First-principles data

Fm-3m Al(111) grown on Pnma Ca2Sn(100) by r2SCAN+rVV10 (remark: this method failed a lab check: work of separation) => W_sep 1.06 J m⁻²
interface between Co(0001) and Sc2Si2O7(111) (thortveitite structure) by r2SCAN+rVV10 (remark: this method failed a lab check: a work of adhesion's change between two substrates) => W_sep 1.16 J m⁻², work of adhesion (limited to the metal's work of cohesion) 1.16 J m⁻², angle of contact 123 °
P-6m2 LiPd(0001) on R-3m La2GeI2(0001) by r2SCAN+rVV10 (remark: this method failed a lab check: work of separation) => W_sep 0.497 J m⁻²
Fd-3m LaMg2(111) grown on P4/nmm TaMoN(001), coincidence cell 2 by r2SCAN+rVV10 => W_sep 2.02 J m⁻², smallest cross-interface atomic separation 2.22 Å, work function difference (film minus the substrate) 0.397 eV